[r2SCAN+rVV10] CsNaBa2Hg2Se2S2F2 (space group C2/m, no. 12): calculated density = 5.91 g/cm³, signed distance to the hull of all other phases (positive above) = 44 meV/atom, cohesive energy (E_coh) = 3.67 eV atom⁻¹